r²SCAN gives TiGeSi2O8 in Immm a longest Ge bond length in the first coordination shell of 1.950 Å.

r²SCAN gives Bi2GeO5 in Cmc21 (+0.75% biaxial strain in the (100) plane) a longest Ge bond length in the first coordination shell of 1.797 Å and a perpendicular strain ε$_⊥$ along the (100) normal of -0.528 %.